[HISS] CdPb3SSe3, neutral Se on the S site in a sheet, supercell of 32 atoms (remark: doubtful): ionization potential = 5.04 eV
[r²SCAN] Sr2SiO4 (strontium orthosilicate) (space group Fddd), (010) surface plane, thickness t = 5.1 Å: ionization potential = 5.23 eV
[HSE03] SnPb4S4Te (space group R3m), (11-20) surface plane, thickness t = 6.3 Å: ionization potential = 4.70 eV
[HSE] Ag2S (silver sulfide) (space group P2_12_12_1), (001) surface plane, thickness t = 7.1 Å: ionization potential = 5.74 eV
[HISS] Li2UBr6 (space group C2/m), (110) surface, 11.3 Å film: ionization potential = 8.35 eV
[r²SCAN] TiSiO4 (titanium orthosilicate), film with its surfaces parallel to the (010) planes, ~9 Å thick, indexed on the ordered crystal's axes, outermost O replaced by S: ionization potential = 6.78 eV
[GGA-PBEsol] SnPb2SSe2 (space group P-3m1), (11-20) surface plane, thickness t = 4.2 Å: ionization potential = 4.62 eV
[GGA-PBEsol] KGeO6I (space group P312), (11-20) surface, 5.0 Å film: ionization potential = 6.11 eV
[GGA-PBEsol] ZnO (space group Pnma), (001) surface, 10.4 Å film: ionization potential = 5.39 eV; vs measured: ZnO (P63mc): ionisation energy 7.3 eV (n-type, depends on adsorbed gases)
[HSE] Cd3Mg2Te5 (space group R3m), (11-20) surface plane, thickness t = 9.2 Å: ionization potential = 6.03 eV
[HSE] Ga3InN2As2 (space group R3m), (11-20) surface plane, thickness t = 9.1 Å: ionization potential = 4.85 eV
[HSEsol] MnCaF6 (space group C2/m), (100) surface plane, thickness t = 11.7 Å: ionization potential = 10.55 eV
[GGA-PBEsol] CdS (cadmium sulfide) (space group R3m), (11-20) surface plane, thickness t = 10.3 Å: ionization potential = 6.01 eV; vs measured: CdS (P63mc): ionisation energy 7.21 eV
[DFT-LDA] SrZnF4 (space group I41/a), (001) surface, 5.8 Å film: ionization potential = 8.26 eV
[rev-vdW-DF2] PtS2 (platinum disulfide) (space group R-3m), 2D sheet, 3L: ionization potential = 5.82 eV
[PBEsol+U] Pd2CrO6, neutral O vacancy (next to 1 Cr and 2 Pd) in a sheet, supercell of 27 atoms (remark: doubtful: the run may have ended in a false, metastable or unconverged electronic or spin state): ionization potential = 7.40 eV